Calculated properties

## NaTa3O8 (No. 14)
r²SCAN results
formation energy: -3.02 eV/atom